With r2SCAN, from the elastic constants, we obtain for BaGa2Te4 (space group Cccm) a longitudinal elastic wave velocity of the polycrystalline aggregate of 2.83 km s⁻¹, a vt (polycrystal) of 1.63 km s⁻¹ and a Debye temperature (TD) derived from the elastic tensor of 162 K.